Simulation summary

crystal & space group & system & method & lattice parameter a [angstrom] & unit-cell edge length c [angstrom] & density [g cm⁻³] & avg. NN distance rNN [angstrom] & d_min(Ga–first shell) [angstrom] & longest center-to-vertex distance in the Ga coordination polyhedron [angstrom] \\
\hline
gold gallium aluminum hydride Au6GaAlH12 & R-3m & pressurized to 3 GPa & rev-vdW-DF2 & 6.386 & 20.46 & 8.897 & 1.854 & 2.358 & 2.447 \\
indium gallium aluminum oxide In2GaAlO6 & R3 & pressurized to 2.5 GPa & DFT-PBE & 5.240 & 13.68 & 6.465 & 1.967 & 1.957 & 2.116 \\